Simulation summary

AM05 predicts that MgNi4O8 [R-3m, #166] has a largest spin moment on one atom of 1.450 μB. r2SCAN+rVV10 gives titanium incorporated on the scandium sublattice (Ti_{Sc}) in ScAg2CoF7 [Imma, #74] (1/4 substitution) (remark: not the ground state) a net spin moment of the cell of 13 μB and a largest spin moment on one atom of 2.683 μB. r²SCAN predicts that antimony incorporated on the sulfur sublattice (Sb_{S}) (site 3 of 3) in WMoS3Se [Pmc21, #26] (1/12 substitution) (remark: doubtful: it includes the strain energy of another functional's geometry) has a substitution energy of 2.6 eV. M06-SX predicts that indium incorporated on the gallium sublattice (In_{Ga}) (site 1 of 2) in Ga2AlAs3 [C2221, #20] (1/8 substitution) has a computed widest gap near the Fermi level of 1.842 eV and a computed gap between filled and empty levels of 1.842 eV. WC gives LiCaSb(001) [Pnma, #62] (t_film = 4.1 Å) an electron affinity of 1.2 eV. RS-DDH gives a neutral Al vacancy in CuAlF6 [R-3] (32-atom cell) a computed widest gap near the Fermi level of 2.340 eV, a computed gap between filled and empty levels of 2.340 eV, a net spin moment of the cell of 5 μB and a largest spin moment on one atom of 1.274 μB. evGW0@r2SCAN predicts that magnesium incorporated on the zinc sublattice (Mg_{Zn}) in chalcopyrite-type ZnGeP2 (1/8 substitution) has a computed widest gap near the Fermi level of 1.740 eV and a computed gap between filled and empty levels of 1.740 eV. Experiment gives undoped ZnGeP2 (chalcopyrite, I-42d) a band gap of 2.2 eV (0 K, direct). HSE12+SOC predicts that a sheet of HgB2C8N8 [P-3m1] (2 layers) has an electron affinity of 4.4 eV. LDA predicts that a neutral palladium vacancy defect (Vac_{Pd}) in Hf2Pd [Fd-3m, #227] (24-atom supercell) has a density of states within about 0.4 eV of the Fermi level of 1.173 states/eV per atom. MACE-MPA-0 (machine-learned potential) predicts that CdSbO2Cl(010) [P21/m, #11] (t_film = 8.0 Å) has a surface energy of 0.3 J/m². optB88-vdW predicts that TiPtSe3Te [Cm, #8] has a density of states within about 0.4 eV of the Fermi level of 0.284 states/eV per atom. PET-OMat-S (machine-learned potential) gives a neutral Ag interstitial in Ag7Sn [Fm-3m] (32-atom cell, Sn-rich) a formation energy of 2.6 eV. PET-OMAD-S (machine-learned potential) predicts that a neutral magnesium vacancy defect (Vac_{Mg}) in Mg3Ir2PtIn3 [P-62m, #189] (27-atom supercell, referenced to the pure elements) has a formation energy of 1.6 eV. PBEsol predicts that manganese incorporated on the scandium sublattice (Mn_{Sc}) in ScNiZn4 [Pmma, #51] (1/4 substitution) has a density of states within about 0.4 eV of the Fermi level of 0.480 states/eV per atom, a spin polarisation near the Fermi level of -6.71 %, a net spin moment of the cell of 3.514 μB and a largest spin moment on one atom of 3.610 μB. DD-r2SCANH predicts that a neutral mercury vacancy defect (Vac_{Hg}) in MgHgS2 [I-42d, #122] (40-atom supercell) has a computed gap between filled and empty levels of 0.000 eV, a net spin moment of the cell of 2 μB and a largest spin moment on one atom of 0.301 μB. HSE12s predicts that a neutral sulfur vacancy defect (Vac_{S}) (next to 4 Mo) in Chevrel-phase YMo6S8 [R-3, #148] (30-atom supercell) has a density of states within about 0.4 eV of the Fermi level of 0.248 states/eV per atom.